gas-phase reaction TiCl(OMe)3 → TiCl(OMe)2 + OMe by a collision-limit estimate on CCSD(T)//PBE0-D3(BJ) (remark: not checked against measurements) → log10 of an upper bound on the high-pressure rate constant in s⁻¹ (200 °C) -24.5, log10 of an upper bound on the high-pressure rate constant in s⁻¹ (300 °C) -16.8, log10 of an upper bound on the high-pressure rate constant in s⁻¹ (400 °C) -11.3
fluorine-passivated Si(100)-2×1 surface with one fluorine atom on each dimer atom, etch step (*Si)2(*SiF)SiF + HF(g) → (*Si)(*SiF)SiF2 + *SiH (HF breaking the Si-Si back bond; doped with P; P in place of a subsurface Si, two bonds from the site), cell area 1.18 nm² by HSE06-D3(BJ)//r²SCAN+rVV10 (remark: not checked against measurements; a state is metallic, and so sensitive to the k-mesh; its electronic state is in doubt) → adsorption energy before reaction (negative if bound) -0.35 eV, reaction energy (from the separated reactants to the product, at the best site found) -0.57 eV
Ru(CH<sub>3</sub>C(CH)C(CH<sub>2</sub>)CH<sub>3</sub>)(CO)<sub>3</sub> adsorbed on a (10-11)-oriented ruthenium substrate by optB88-vdW//rev-vdW-DF2 (remark: the same calculation in rev-vdW-DF2 missed its lab check; some starts fell apart, so it may be short-lived) → formation energy (against Ru(s), CH4(g), H2O(g) and H2(g)) 6.83 eV
zinc-blende SiGe, interstitial C atom, ordered alloy, lowest-energy configuration for each charge state by DD-r²SCAN (remark: not checked against measurements) → relaxation volume (charge -1, Fermi level at the valence band top) 8.8 Å³, relaxation volume (charge -1, Fermi level at the conduction band bottom) 11.4 Å³, slope of the formation energy with tensile biaxial strain in the (001) plane (charge -1, Fermi level at the valence band top, minimum over orientations) -156 meV/%, slope of the formation energy with tensile biaxial strain in the (001) plane (charge -1, Fermi level at the valence band top, maximum over orientations) 128 meV/%, slope of the formation energy with tensile strain under uniaxial stress along [110] (charge -1, Fermi level at the valence band top, minimum over orientations) -77 meV/%, slope of the formation energy with tensile strain under uniaxial stress along [110] (charge -1, Fermi level at the valence band top, maximum over orientations) 112 meV/%